Simulation summary

rVV10 gives MnGeO$_3$ in Pmma (remark: not the ground state) a magnetic moment of 0.94 μB/atom.

EV93 gives tetragonal MnN (ε_[110] = -1.5%, uniaxial) a magnetic moment of 0.00 μB/atom.

rVV10 predicts that CoSn$_2$I$_6$ in C2/m has a magnetic moment of 0.33 μB/atom.

DFT (LDA) gives L12 MnZn3 in Pm-3m (remark: not the ground state) a magnetic moment of 0.42 μB/atom.

DFT-r2SCAN predicts that Mo4GeSn3 in P-43m has a magnetic moment of 1.01 μB/atom.

LAK predicts that VGaFe$_2$ in P4/mmm (fixed VGaRu$_2$ cell) (remark: doubtful) has a magnetic moment of 0.86 μB/atom.

DFT-PBEsol predicts that Mg$_4$MnSe$_2$Te$_3$ in Imm2 (remark: not the ground state) has a magnetic moment of 0.50 μB/atom.

r²SCAN+SOC predicts that MnPt in P4/mmm has a magnetic moment of 0.00 μB/atom.